| Compound | Symmetry | System | Functional | Remark | Result |
|---|---|---|---|---|---|
| Sn(SO3)2 | #14 | erbium incorporated on the tin sublattice | r²SCAN with HSE06 band edges | further charges may be stable | unpaired electrons outside 4f shells (charge 0) 1; unpaired electrons outside 4f shells (charge -1) 0.00 |
| Zr1.25Mn3.75Si3 | #193 | random solid solution | r2SCAN meta-GGA | - | formation energy -0.39 eV per atom |